Computed values

| formula | symmetry | case | method | result |
|---|---|---|---|---|
| beta-Ga2O3 | C2/m | K(Ga), charge -2, on the Ga site with 6 O at 1.94 to 2.07 Å, atom: Ga with 4 O at 1.76 to 1.87 Å, 3.4 Å from the defect | r2SCAN | Ga Bader charge q (ground state) 1.91 e; defect-induced change in the Bader charge on gallium 0.00 e |
| bare GaN(10-10) | - | surface Ga atom (bonded to 3 N, and to N of the adsorbate; level with the adsorbate-free surface's top heavy atom; Ga-N 1.92 to 1.96 Å, Ga-adsorbate N 1.96 Å) beside intact adsorbed Sn(NMe2)4, coverage 1.01 per nm² | r2SCAN on r2SCAN+rVV10 geometries | ground-state q_Bader(Ga) 1.63 e; Q_Bader of Ga (final state, incl. core-hole charge) 1.94 e |